First-principles data

zirconium nitride iodide [#14] | r2SCAN+rVV10 | ρ_calc 5.27 g/cm^3 | decomposition energy (negative if stable) -131 meV atom⁻¹ | E_coh 5.74 eV/atom; vs measured: ZrNI (FeOCl type, Pmmn): density 5.31 g/cm³ (X-ray density, X-ray powder diffraction)
Sc3ZrS4 [Pm-3m] | GGA-PBE | ρ_calc 4.14 g/cm^3 | decomposition energy (negative if stable) 87 meV atom⁻¹ | E_coh 5.61 eV/atom | Fermi-level density of states 0.59 per eV per atom
Zr3GeO8 [I-42m] | r²SCAN | ρ_calc 5.97 g/cm^3 | decomposition energy (negative if stable) 2 meV atom⁻¹ | E_coh 6.91 eV/atom
I5 In1 Pb1 [#85] | r2SCAN+rVV10 | ρ_calc 5.24 g/cm^3 | decomposition energy (negative if stable) 45 meV atom⁻¹ | E_coh 2.48 eV/atom
Ba6PbBi2 [I4/mmm] | r²SCAN | ρ_calc 5.61 g/cm^3 | E_coh 3.02 eV/atom | Fermi-level density of states 0.443 per eV per atom
Ba2 Cl1 K1 S4 Sn1 [#140] | r2SCAN+rVV10 | ρ_calc 3.81 g/cm^3 | decomposition energy (negative if stable) 13 meV atom⁻¹ | E_coh 4.32 eV/atom; vs measured: Ba2 Cl1 K1 S4 Sn1 (phase not stated): density 3.924 g/cm³ (calculated from X-ray cell)
C2 Ir2 La3 Sb1 [#47] | r2SCAN+rVV10 | ρ_calc 8.96 g/cm^3 | decomposition energy (negative if stable) 90 meV atom⁻¹ | E_coh 6.46 eV/atom | Fermi-level density of states 0.49 per eV per atom
Cl7 Nb2 O1 [#42] | r2SCAN+rVV10 | ρ_calc 2.54 g/cm^3 | decomposition energy (negative if stable) 51 meV atom⁻¹ | E_coh 4.31 eV/atom
Os2 Rh1 [#194] | r²SCAN | ρ_calc 19.20 g/cm^3 | decomposition energy (negative if stable) 19 meV atom⁻¹ | E_coh 7.21 eV/atom | Fermi-level density of states 0.84 per eV per atom
Ba1 H1 I1 Na1 [#129] | r2SCAN+rVV10 | ρ_calc 3.32 g/cm^3 | E_coh 2.80 eV/atom | Fermi-level density of states 0.182 per eV per atom
tristrontium uranate [#14] | r²SCAN | ρ_calc 6.13 g/cm^3 | decomposition energy (negative if stable) 6 meV atom⁻¹ | E_coh 6.14 eV/atom
Cs1 O8 Sc1 W2 [#164] | r²SCAN | ρ_calc 4.65 g/cm^3 | E_coh 6.32 eV/atom
Li2Mg2HgCd5 [P4mm] | r²SCAN | ρ_calc 6.95 g/cm^3 | E_coh 1.41 eV/atom | Fermi-level density of states 0.299 per eV per atom
Cd2 Cu1 Mg3 Sr3 [#189] | r²SCAN | ρ_calc 3.95 g/cm^3 | decomposition energy (negative if stable) 49 meV atom⁻¹ | E_coh 2.01 eV/atom | Fermi-level density of states 0.79 per eV per atom
Cu1 Pb3 Zr5 [#193] | r²SCAN | ρ_calc 9.64 g/cm^3 | decomposition energy (negative if stable) -43 meV atom⁻¹ | E_coh 4.93 eV/atom | Fermi-level density of states 0.68 per eV per atom
Li2 Pd2 Sb1 [#166] | GGA-PBE | ρ_calc 7.21 g/cm^3 | decomposition energy (negative if stable) 26 meV atom⁻¹ | E_coh 3.23 eV/atom | Fermi-level density of states 0.42 per eV per atom
TlSe-type KInS₂ | r²SCAN | ρ_calc 3.52 g/cm^3
Nb1 Si1 Te1 [#129] | vdW-DF3-opt2 | ρ_calc 6.61 g/cm^3 | decomposition energy (negative if stable) 35 meV atom⁻¹ | Fermi-level density of states 0.49 per eV per atom
rubidium fluorosulfite [#8] | r²SCAN | ρ_calc 3.12 g/cm^3 | decomposition energy (negative if stable) 77 meV atom⁻¹ | E_coh 3.94 eV/atom
Al3 C3 N1 Sc2 [#194] | r²SCAN | ρ_calc 3.53 g/cm^3 | decomposition energy (negative if stable) 15 meV atom⁻¹ | E_coh 6.01 eV/atom
Ag2 Ba1 Sb2 [#139] | r2SCAN+rVV10 | ρ_calc 7.27 g/cm^3 | decomposition energy (negative if stable) 24 meV atom⁻¹ | E_coh 3.38 eV/atom | Fermi-level density of states 0.36 per eV per atom
CaY5Cu2Zn2 [P4/mmm] | r²SCAN | ρ_calc 4.98 g/cm^3 | decomposition energy (negative if stable) 45 meV atom⁻¹ | E_coh 3.55 eV/atom | Fermi-level density of states 0.82 per eV per atom
F2 N1 O3 Re2 [#47] | r2SCAN+rVV10 | ρ_calc 7.01 g/cm^3 | decomposition energy (negative if stable) 175 meV atom⁻¹ | E_coh 5.38 eV/atom | Fermi-level density of states 0.30 per eV per atom
Ca2 Mg1 Pd3 [#166] | r²SCAN | ρ_calc 5.97 g/cm^3 | decomposition energy (negative if stable) 0 meV atom⁻¹ | E_coh 3.72 eV/atom | Fermi-level density of states 0.32 per eV per atom
Ge4 In1 Sn3 [#215] | r²SCAN | ρ_calc 5.49 g/cm^3 | decomposition energy (negative if stable) 72 meV atom⁻¹ | E_coh 3.39 eV/atom | Fermi-level density of states 0.30 per eV per atom
K2 O4 Si1 Zn1 [#82] | LDA | ρ_calc 3.59 g/cm^3
rubidium hexafluorobismuthate [#148] | r²SCAN | ρ_calc 5.07 g/cm^3 | decomposition energy (negative if stable) -88 meV atom⁻¹ | E_coh 3.44 eV/atom
Be2 Cl6 Zn1 [#68] | r2SCAN+rVV10 | ρ_calc 2.64 g/cm^3 | decomposition energy (negative if stable) 10 meV atom⁻¹ | E_coh 3.53 eV/atom
AlGe2Si5 [P-4m2], no spin | r²SCAN | ρ_calc 3.05 g/cm^3 | E_coh 4.29 eV/atom | Fermi-level density of states 0.113 per eV per atom
Bi1 F1 I2 La1 [#164] | r²SCAN | ρ_calc 6.00 g/cm^3 | decomposition energy (negative if stable) 12 meV atom⁻¹ | E_coh 4.07 eV/atom
Cd1 La1 Mg1 [#187] | GGA-PBEsol | ρ_calc 5.87 g/cm^3 | Fermi-level density of states 0.78 per eV per atom
Bi1 K3 O4 [#31] | r2SCAN+rVV10 | ρ_calc 3.64 g/cm^3 | E_coh 3.50 eV/atom